DFT results

Formula	Space group	System	Method	Remark	Result
reduced-density amorphous InGaZnO<sub>4</sub> (ρ = 5.24 g cm⁻³)	-	O atom (bonded to 2 In and 1 Ga; 2.75 Å from the defect) at interstitial H (charge +1; as a hydroxyl; nearest metals Ga at 2.5 Å, Ga at 2.6 Å, Zn at 2.6 Å, In at 2.7 Å and Ga at 2.9 Å)	DFT (r2SCAN)	not checked against measurements; a learned potential made the glass; without the cell's charged background, about 0.2 eV higher per unit of positive charge; with the core hole its sign may differ	initial-state O 1s binding-energy shift (relative to its element's mean in the defect-free film) 0.34 eV; initial-state O 1s binding-energy shift (relative to the same atom without the defect) 0.04 eV
C dangling bond (backed by three Si, a C adatom over a second-layer C) with added H near the interface of SiO2 on the polar faces of 4H-SiC (model 2)	-	0.4 Å into the amorphous SiO2 from interface 1, the Si face, (0001), of 4H-SiC against SiO2	hybrid DFT (HSE06)	one site in one model; shallow levels aren't counted; a lower structure may be missing; the defect moves or rebonds away from this site	stable charge with the Fermi level at the VBM of 4H-SiC 2 e; stable charge with the Fermi level at the CBM of 4H-SiC 0.00 e
amorphous SiO2 between Ru(0001) electrodes with 1.1 more O per nm²	-	O atom (bonded to 2 Si at 1.66 to 1.67 Å and 1 Ru at 2.44 Å; 2.5 Å into the amorphous SiO2 from the electrode's outer plane) in a stack	PBEsol ΔSCF on r²SCAN geometries	atoms' shifts narrowly missed their lab check; one small model of the interface; the oxide's binding energies are probably too high	core-level O 1s binding energy (from the Fermi level, calibrated to one measured line) 532.14 eV
an extra Mg atom in amorphous Ta50Si20N30	-	relaxed from the largest voids, mean over sites	RPBE on r²SCAN geometries	the same calculation in r2SCAN missed its lab check; a learned potential made the glass; other atoms move most in some hops; single hops understate the barrier to diffusion	barrier of the easiest single hop 1.35 eV; solution energy at the easiest hop's saddle (against bulk Mg) 2.23 eV
alpha-quartz SiO<sub>2</sub>	-	Pt interstitial defect, with the pure elements as reservoirs	hybrid DFT (HSE06)	a lower state may be missing; a hybrid suits this metal reservoir poorly; not checked against measurements	formation energy with Fermi level in mid gap 4.77 eV; most stable charge with Fermi level in mid gap 0.00 e; formation energy with Fermi level at valence band top (charge +2) -0.49 eV; formation energy with Fermi level at valence band top (charge +1) 1.18 eV; formation energy with Fermi level at valence band top (charge 0) 4.77 eV; formation energy with Fermi level at valence band top (charge -2) 17.28 eV
ZrHfO<sub>4</sub>	Pc	N interstitial defect, polar orthorhombic phase, Hf and Zr in alternate (001) planes, charge 0, spin 1/2, about C1 symmetry, nucleus: Hf with 6 O at 2.06 to 2.24 Å and 1 N at 2.11 Å, 2.11 Å from the atom with the most spin	PBEsol on HSE06 geometries	-	net spin on the atom (in its Voronoi cell) 0.008 electrons
elementary step C<sub>2</sub>H<sub>5</sub>* + * → CH<sub>3</sub>* + CH<sub>2</sub>* on W(110)	-	-	RPBE//rev-vdW-DF2	-	activation barrier from the adsorbed reactant 1.17 eV
reconstructed fluorinated β-Ga<sub>2</sub>O<sub>3</sub>(010) with terminal and bridging F after adsorption of 1.5 HF/nm²	-	1.37 nm² cell	r²SCAN+rVV10	a rebuilt layer, which a real surface needn't reach	number of broken back bonds in the cell 1
surface reaction CH<sub>2</sub>CCHC(CH<sub>2</sub>)OH(ads) → CH<sub>2</sub>CCHC(CH<sub>2</sub>)O(ads) + H(ads) on ScSi(010) with mixed Sc/Si termination (c < a < b)	-	-	rev-vdW-DF2	this method missed its lab check	activation barrier from the adsorbed reactant 0.42 eV; energy of the transition state relative to the gas-phase reactant -2.55 eV
0°-aligned MoSe<sub>2</sub> homobilayer with a lateral offset midway between those of AbA BcB and AbA CaC stacking	-	under a vertical pressure of 4 GPa, sites lettered from the bottom, anions in capitals	DFT (LDA)	not checked against measurements	energy (enthalpy) relative to AbA BcB stacking 49.71 meV per unit cell; interlayer spacing between the facing atomic planes 2.850 Å
restructured a-Si<sub>3</sub>N<sub>4</sub> with NH<sub>2</sub> and NH	-	one impact of a neutral 25 eV Ar atom, incident along the normal, on a line that passes 1.32 Å from N 3.1 Å below the top and 1.86 Å from N 2.8 Å below the top, slab at 0 K, depths below the host's highest atom, negative above it	r²SCAN molecular dynamics	one trajectory, not a mean; a learned potential made the glass	distance from the projectile to its nearest atom (at 1.2 fs) 3.04 Å; distance from the projectile to its nearest atom (at 7.1 fs) 2.95 Å; distance from the projectile to its nearest atom (at 13 fs) 3.00 Å; distance from the projectile to its nearest atom (at 19 fs) 2.52 Å; distance from the projectile to its nearest atom (at 25.2 fs) 2.05 Å; distance from the projectile to its nearest atom (at 33.8 fs) 1.64 Å
a free-standing (-101) film of 8 cation layers cut from monoclinic (P21/c) ZrO2	-	with 1 × (O replaced by NH) on each face per 35 Å² cell	r²SCAN on r²SCAN+rVV10 geometries	not checked against measurements	surface energy (mean of both faces, relative to the crystal and free NH3 and H2O at 0 K) 1.9 J/m²; energy relative to the bulk monoclinic (P21/c) phase and free NH3 and H2O at 0 K 536.4 meV per cation; energy change from the bare film (per O replaced by NH, taking up NH3 and giving off H2O, negative if favorable) 1.055 eV
pyridine adsorbed on hydroxylated monoclinic HfO2(001), with 7.6 bridging OH per nm²	-	coverage 0.95 per nm², intact	HSE06-D3//r²SCAN+rVV10	not checked against measurements	adsorption energy (negative if bound) -1.13 eV
the reaction CH2OH* → CHOH* + H* on Al/Ni-terminated NiAl(110)	-	-	RPBE//rev-vdW-DF2	-	activation barrier from the adsorbed reactant 0.91 eV
gas-phase reaction MoH2Cp2 + Si(OH)(OSiH3)3 → MoHCp2(OH) + SiH(OSiH3)3	-	second reactant: a molecular model of a lone silanol; surface modeled: silica	ωB97X-D3(BJ)	-	Mo-O distance (new bond in the first product) 2.04 Å; Mo-O Mayer bond order (new bond in the first product) 0.85; Hirshfeld charge on the Mo in the first product 0.49 e; Si-H distance (new bond in the second product) 1.47 Å; Si-H Mayer bond order (new bond in the second product) 0.97; Hirshfeld charge on the Si at the reaction site in the second product 0.56 e
Ge dangling bond (backed by two Si and one Ge) with added H near the interface of SiO2 on relaxed Si0.5Ge0.5(001)	-	0.9 Å into the Si0.5Ge0.5 from interface 1	HISS	one site in one model; a lower structure may be missing; the same calculation in HSE06 missed its lab check	passivation reaction energy (negative if exothermic) exchanging atoms with H2 molecules (Fermi level at mid-gap of Si0.5Ge0.5) -1.07 eV
gas-phase reaction ZnCl(NHEt) → ZnHCl + HN=CHMe	-	-	CCSD(T)//PBE0-D3(BJ)	not checked against measurements	reaction enthalpy at 298 K 98.3 kJ/mol
gaseous VMe4	-	name: tetramethylvanadium	B2GP-PLYP-D3(BJ)//ωB97X-D3(BJ)	not checked against measurements	vertical ionization energy 7.00 eV; adiabatic ionization energy 6.83 eV; vertical electron affinity 0.96 eV; adiabatic electron affinity 1.43 eV
clean RuAl(110)	-	surface Ru atom (bonded to 6 Al and 4 Ru, and to O of the adsorbate; level with the adsorbate-free surface's top heavy atom; one of 4 alike) beside reacted O3 (split into 3 × O (on Al and Ru)), coverage 1.00 per nm²	r²SCAN ΔSCF on r²SCAN+rVV10 geometries	its lab check passed, but had no case like this; other products may be lower	core-level Ru 3d5/2 binding-energy shift (relative to the substrate's own line) 0.35 eV; initial-state part of the Ru 3d5/2 shift (relative to the substrate's own line) 0.45 eV; final-state (screening) part of the Ru 3d5/2 shift (relative to the substrate's own line) -0.10 eV
the gas-phase ion-pair formation e⁻ + Ta(NtBu)(NEt2)2 → Ta(NEt2)2⁺ (rearranged) + NtBu⁻ + e⁻	-	-	PBE0-D3(BJ)//ωB97X-D3(BJ)	not checked against measurements; a ground state's spin is unsure	thermochemical threshold energy at 0 K 11.05 eV
perovskite SrTiO3 with 4 Ba for Sr in 8 formula units	-	one quasi-random cell, (001) film at -2% biaxial strain, space group P42mc, pseudocubic axes a ≤ b, single domain at 0 K and fixed strain	DFT (PBEsol)	the same calculation in r2SCAN+rVV10 missed its lab check; for one orientation of the dopants; the cell is polar, so this may be a frozen ferroelectric's response; omits the quantum motion that keeps real SrTiO3 non-polar	mean static permittivity 83.9; static permittivity normal to the film 30.0; static permittivity along a 111; static permittivity along b 111; static permittivity along c 30.0
zinc-blende CdS	F-43m	Ti interstitial defect	DFT (r2SCAN)	-	Bader charge of the Ti atom (defect charge +4) 1.80 e; Bader charge of the Ti atom (defect charge +3) 1.62 e; Bader charge of the Ti atom (defect charge +2) 1.35 e
the aqueous equilibrium [Ge(OH)6]²⁻ + C6H8O7 ⇌ [Ge(C6H4O7)(OH)2(H2O)]²⁻ + 3 H2O	-	ligand, in any protonation state: citrate	r²SCAN-D4/SMD//B3LYP-D4 with no outer waters	not checked against measurements, and ωB97M-V/SMD's mean absolute error on binding constants is 8.1 log units	log10 of the equilibrium constant at 25 °C 26.6
reaction Ru(Me-amd)2(CO)2* + H* → Ru(Me-amd)(CO)2* + HMe-amd* on Ru/Si-terminated CsCl-type RuSi(110)	-	HMe-amd: N,N'-dimethylacetamidine, Me-amd: N,N'-dimethylacetamidinate	harmonic transition-state theory on RPBE//rev-vdW-DF2	the saddle is only one stage's, and another may be higher; DFT didn't follow the whole path	log10 of the forward rate constant in s⁻¹ (200 °C, per site at unit coverages) 3.5; log10 of the forward rate constant in s⁻¹ (300 °C, per site at unit coverages) 5.0; log10 of the forward rate constant in s⁻¹ (400 °C, per site at unit coverages) 6.0; log10 of the backward rate constant in s⁻¹ (300 °C, per site at unit coverages) -1.9